- BaNiF4 (Cmc21), +1.5% uniaxial strain along [100]: vdW-DF (remark: doubtful) hole mass (harmonic mean over directions) 3.522 m_e
- HfWCN (R3m): vdW-DF-cx density of states within about 0.2 eV of the Fermi level 0.309 states/eV per atom, mean Fermi velocity 6.404 10⁵ m/s